PbSc2Zr2O6 (I4/mmm) by r2SCAN => volume 13.9 Å³ per atom